Simulation summary

When tetragonal CdZnSe₂ (cadmium zinc selenide) (P4̄m2, #115) is calculated with r²SCAN+rVV10, the average on-site force constant of Cd is 97 N/m, the average on-site force constant of Zn is 93 N/m and the average on-site force constant of Se is 130 N/m. We ran r²SCAN on tetragonal LaRuGe (lanthanum ruthenium germanide) (P4/nmm, #129) and found that its maximum phonon energy is 30 meV. We ran r²SCAN+U on monoclinic La₂AlCrO₆ (lanthanum aluminum chromium oxide) (C2/m, #12) (temperature: 600 K) and found that its phononic part of the thermal conductivity is 3.0 W/m·K, its isotopically pure lattice thermal conductivity is 3.0 W/m·K, its κ_lat (grain size 100 nm) is 2.7 W/m·K, its lattice heat diffusivity is 0.88 mm²/s, its CV per unit volume is 3.39 MJ/(m³ K) and its anharmonic linewidth/frequency (heat-capacity-weighted, %) is 6.0. We ran r²SCAN + spin-orbit coupling on p-type transport in orthorhombic YWB₄ (yttrium tungsten boride) (Pbam, #55) (remark: The undoped crystal's own electrons and holes change the coefficient by 10 μV/K or more up to 10¹⁸ per cm³ at 300 K, up to 10¹⁹ at 600 K and up to 10²⁰ at 900 K, and the second set's often at heavier doping and lower temperature too. Those values, of which some even have their sign reversed, hang on the gap, and on giving electrons and holes the same relaxation time. r2SCAN usually makes a gap too narrow. HSE06 gives these bands a gap of 0.44 eV) and found that its thermopower at 600 K for a doping level of 1e+18 cm⁻³ is -2 μV K⁻¹, its thermopower at 600 K for a doping level of 1e+19 cm⁻³ is 141 μV K⁻¹, its thermopower at 600 K for a doping level of 1e+20 cm⁻³ is 223 μV K⁻¹ and its thermopower at 600 K for a doping level of 1e+21 cm⁻³ is 95 μV K⁻¹. We ran r²SCAN on Ca4Al6O13 (I-43m) and found that its Fröhlich polaron constant α of conduction electrons is 2.47, its polaron binding energy E_pol (electron) is 157 meV, its polaronic electron mass is 0.78 m_e and its average energy of the polar longitudinal-optic modes is 61 meV. When Sr2Mg2P3 (C2/m) is calculated with r²SCAN, the Sr a-axis RMS displacement at 298 K is 0.095 Å, the rms displacement u_rms of Sr along [010] at T = 298 K is 0.097 Å, the √⟨u_c²⟩ of Sr at 298 K is 0.088 Å, the Mg a-axis RMS displacement at 298 K is 0.093 Å, the rms displacement u_rms of Mg along [010] at T = 298 K is 0.091 Å and the √⟨u_c²⟩ of Mg at 298 K is 0.095 Å. We ran r²SCAN + spin-orbit coupling on p-type transport in rhombohedral Sc₃InS₆ (scandium indium sulfide) (R3, #146) and found that its peak thermoelectric power factor per relaxation time at room temperature for a thermopower magnitude of 100 μV/K or more is 8.6 ×10¹⁰ W/(m K² s). When holes in BaTa2O6 (Pmma) is calculated with HSE06 + spin-orbit coupling, the thermopower at 900 K for a doping level of 1e+18 cm⁻³ is 828 μV K⁻¹, the thermopower at 900 K for a doping level of 1e+19 cm⁻³ is 629 μV K⁻¹, the thermopower at 900 K for a doping level of 1e+20 cm⁻³ is 431 μV K⁻¹ and the thermopower at 900 K for a doping level of 1e+21 cm⁻³ is 231 μV K⁻¹. We ran r²SCAN + spin-orbit coupling on p-type transport in orthorhombic CuScZrSe₄ (copper scandium zirconium selenide) (Imma, #74) (remark: The undoped crystal's own electrons and holes change the coefficient by 10 μV/K or more up to 10¹⁹ per cm³ at 300 K, up to 10²⁰ at 600 K and up to 10²⁰ at 900 K, and the second set's often at heavier doping and lower temperature too. Those values, of which some even have their sign reversed, hang on the overlap, and on giving electrons and holes the same relaxation time. r2SCAN can close a real gap. HSE06 gives these bands a gap of 0.31 eV) and found that its thermopower at 600 K for a doping level of 1e+18 cm⁻³ is 1 μV K⁻¹, its thermopower at 600 K for a doping level of 1e+19 cm⁻³ is 21 μV K⁻¹, its thermopower at 600 K for a doping level of 1e+20 cm⁻³ is 134 μV K⁻¹ and its thermopower at 600 K for a doping level of 1e+21 cm⁻³ is 79 μV K⁻¹. When rhombohedral Ba₂TeSe (R3̄m, #166) (temperature: 300 K) is calculated with r²SCAN+rVV10, the phononic part of the thermal conductivity is 5.7 W/m·K, the isotopically pure lattice thermal conductivity is 5.8 W/m·K, the κ_lat (grain size 100 nm) is 4.1 W/m·K, the lattice heat diffusivity is 5.5 mm²/s, the CV per unit volume is 1.03 MJ/(m³ K) and the anharmonic linewidth/frequency (heat-capacity-weighted, %) is 0.97. When p-type transport in cubic BaPtAs (barium platinum arsenide) (P2₁3, #198) is calculated with HSE06 + spin-orbit coupling, the thermopower at 600 K for a doping level of 1e+18 cm⁻³ is 13 μV K⁻¹, the thermopower at 600 K for a doping level of 1e+19 cm⁻³ is 13 μV K⁻¹, the thermopower at 600 K for a doping level of 1e+20 cm⁻³ is 17 μV K⁻¹ and the thermopower at 600 K for a doping level of 1e+21 cm⁻³ is 28 μV K⁻¹. We ran r²SCAN on orthorhombic Zr₂S (zirconium sulfide) (Pnnm, #58) (temperature: 300 K) and found that its median vg (heat carriers, highest-κ direction) is 2.5 km s⁻¹ and its median lifetime of the phonons responsible for heat conduction along the easiest heat-flow direction is 15 ps. When NaErS2 (R-3m) (at 300 K) is calculated with r²SCAN, the phononic part of the thermal conductivity is 4.4 W/m·K, the isotopically pure lattice thermal conductivity is 4.4 W/m·K, the κ_lat (grain size 100 nm) is 3.2 W/m·K, the lattice heat diffusivity is 2.5 mm²/s, the CV per unit volume is 1.75 MJ/(m³ K) and the anharmonic linewidth/frequency (heat-capacity-weighted, %) is 1.9. When monoclinic Fe₂O₅Te (P2₁/c, #14) (temperature: 600 K) is calculated with r²SCAN+U, the phononic part of the thermal conductivity is 2.5 W/m·K, the isotopically pure lattice thermal conductivity is 2.5 W/m·K, the κ_lat (grain size 100 nm) is 2.0 W/m·K, the lattice heat diffusivity is 0.80 mm²/s, the CV per unit volume is 3.05 MJ/(m³ K) and the anharmonic linewidth/frequency (heat-capacity-weighted, %) is 5.0. We ran r²SCAN on the Ti 2p core level of karrooite (MgTi2O5) (Cmcm) (reference: titanium, in space group 194) and found that its binding energy relative to the valence band maximum is 455.15 eV, its core-electron binding energy shift (ΔCEBE) is 1.35 eV, its initial-state core-level shift is -0.61 eV and its core-hole screening contribution to the binding energy shift is 1.97 eV. When hexagonal MnY₄OS₆ (P6₃mc, #186) is calculated with r²SCAN and HSE06 (remark: signs depend on the cell's orientation), the piezoelectric tensor component e15 is -0.66 C/m², the piezoelectric tensor component e31 is -0.05 C/m² and the piezoelectric tensor component e33 is -0.23 C/m². We ran r²SCAN on Rb2O2H2SeCl4 (Cmc21) and found that its refractive index na (E ∥ a) is 1.797, its refractive index nb (E ∥ b) is 1.806 and its refractive index for light polarized along the c axis is 1.583. When orthorhombic MgBeTe₂ (magnesium beryllium telluride) (Pmn2₁, #31) (temperature: 300 K) is calculated with r²SCAN+rVV10, the wavenumber below which modes carry 50% of the heat in a polycrystal with 100 nm grains is 66 cm⁻¹ and the wavenumber below which modes carry 90% of the heat in a polycrystal with 100 nm grains is 109 cm⁻¹. We ran r²SCAN on HfZrO4 (I41md) and found that its ion-clamped dielectric constant is 4.52, its ionic dielectric constant ε_ion is 25.8, its refractive index is 2.13, its birefringence Δn is 0.127, its below-gap reflectance is 0.130 and its electronic part of the polarisability (αel) is 9.83 Å³ per formula unit. We ran r²SCAN and PBEsol+U on rhombohedral copper chromium disulfide (CuCrS₂) (R3m, #160) and found that its vibrational frequency with the highest IR intensity is 315 cm⁻¹, its integrated IR intensity (strongest peak) is 546 km/mol, its sum of IR intensities is 917 km/mol and its highest polar longitudinal optical phonon frequency is 410 cm⁻¹. When p-type transport in rhombohedral SrCaF₄ (strontium calcium fluoride) (R3̄m, #166) is calculated with HSE06 + spin-orbit coupling, the thermopower at 900 K for a doping level of 1e+18 cm⁻³ is 884 μV K⁻¹, the thermopower at 900 K for a doping level of 1e+19 cm⁻³ is 686 μV K⁻¹, the thermopower at 900 K for a doping level of 1e+20 cm⁻³ is 487 μV K⁻¹ and the thermopower at 900 K for a doping level of 1e+21 cm⁻³ is 290 μV K⁻¹. We ran r²SCAN on orthorhombic YAgHfS₄ (yttrium silver hafnium sulfide) (Imma, #74) and found that its vibrational frequency with the highest IR intensity is 205 cm⁻¹, its integrated IR intensity (strongest peak) is 588 km/mol, its sum of IR intensities is 3474 km/mol and its highest polar longitudinal optical phonon frequency is 341 cm⁻¹. We ran r²SCAN + spin-orbit coupling on p-type transport in monoclinic AgScC₂O₆ (C2/c, #15) (remark: The holes are so heavy that they may hop rather than move in bands, which the calculation assumes) and found that its (PF/τ)_max (300 K) is 7.2 ×10¹⁰ W/(m K² s), its (PF/τ)_max (600 K) is 6.4 ×10¹⁰ W/(m K² s) and its (PF/τ)_max (900 K) is 5.5 ×10¹⁰ W/(m K² s). When chalcostibite copper antimony disulfide is calculated with r²SCAN + spin-orbit coupling (remark: The undoped crystal's own electrons and holes change the coefficient by 10 μV/K or more up to 10¹⁹ per cm³ at 900 K, and the second set's often at heavier doping and lower temperature too. Those values, of which some even have their sign reversed, hang on the gap, and on giving electrons and holes the same relaxation time. r2SCAN usually makes a gap too narrow. HSE06 gives these bands a gap of 1.60 eV), the 600 K thermoelectric power (TEP) without doping is -550 μV K⁻¹ and the 900 K thermoelectric power (TEP) without doping is -361 μV K⁻¹.